First-principles data

NbTaHf2N4 (space group #156) was studied in PBEsol, where its formation energy per atom equals -1.54 eV atom⁻¹.
Within PET-OMat-S+D3(BJ) (machine-learned potential), Zn2HgS3 (space group #186) is found to have a cell volume per atom of 21.5 Å³ per atom.
Within r²SCAN, BiCdMgK3O6 (space group #5) (on the lattice of K3MgCoBiO6) (remark: without LO-TO splitting) is found to have a highest optical phonon frequency at Γ of 557 cm^-1.
PtTa (space group #129) was studied in r²SCAN, where its N(E) within ~0.2 eV of E_F equals 0.430 states/eV per atom, its mean magnitude of the group velocity on the Fermi surface equals 5.604 10⁵ m/s, its unscreened plasma energy averaged over polarisation directions equals 5.222 eV, its ab-plane unscreened plasma frequency equals 5.716 eV, its Drude plasma energy ħω_p along the c axis equals 4.057 eV and its directionally averaged resistivity–mean free path product equals 12.38 10⁻¹⁶ Ω m².